DFT results

Task: estimate the transition-state theory on optB88-vdW//r²SCAN+rVV10 (no better than guessing on published processes) result for the initial uptake of bis(ethylcyclopentadienyl)ruthenium after the inhibitor acetylacetone (enol) (100 Pa; a layer with a one-molecule gap in each cell wherever it stays) on bare Ru(0001) surface against a hydroxylated ZrO2(-111) surface of the monoclinic phase, with 4.5 bridging OH per nm² (precursor pressure of 10 Pa) (remark: r2SCAN+rVV10 missed its lab check on sticking probabilities; first steps on ideal surfaces, not a film's selectivity; this approach missed its lab check on selectivity; uptake on Ru(0001) may be too high; uptake on ZrO2 may be too low).
Answer: log10 of the ratio of the uptake rate on Ru(0001) to that on ZrO2 at 150 °C 15.5, log10 of the ratio of the uptake rate on Ru(0001) to that on ZrO2 at 250 °C 13.0 and log10 of the ratio of the uptake rate on Ru(0001) to that on ZrO2 at 350 °C 11.0